DFT results

| formula | symmetry | case | functional | contrast of the reflectance between polarisations at 450 nm [points] |
|---|---|---|---|---|
| Cd3Si8C8 | No. 156 | wavelength: 450, thickness: 10 | PBEsol | 2 |